## self-trapped holes (a peroxide at charge +2) in amorphous In-Ga-Zn oxide (In:Ga:Zn = 5:1:6)
DD-PBE0 results
remark: a learned potential made the glass; not checked against measurements, and a related check on crystals missed
s.d. of the (+2/0) transition energy level across sites at the valence band maximum (VBM): 0.13 eV
standard deviation among valence-band-edge sites of the +2/0 charge-state transition level referenced to the valence band maximum: 0.11 eV